At the PET-OMAD-S (machine-learned potential) level, the silver rhodium selenide AgRhSe2 (No. 166) shows a c44 of 3.73 GPa, a Poisson's ratio νH in the Hill approximation of 0.448, an isotropic aggregate VP of 3.405 km/s, a vt (polycrystal) of 1.046 km/s and a θD from elastic constants of 133.8 K.